First-principles data

PBE run on chalcopyrite magnesium silicon nitride (space group I4̄2d) finished: mean electronic dielectric constant ε_∞ = 4.426, direction-averaged n(0) = 2.104, birefringence Δn (n_e − n_o) = 0.076
PBEsol run on zinc-blende cadmium(II) telluride (space group F4̄3m), -1% uniaxial deformation along [111] (remark: doubtful) finished: mean electronic dielectric constant ε_∞ = 9.482, direction-averaged n(0) = 3.079; vs measured: unstrained CdTe (F-43m): refractive index = 2.67 (below the gap); unstrained CdTe (sphalerite, F-43m): electronic permittivity = 7.19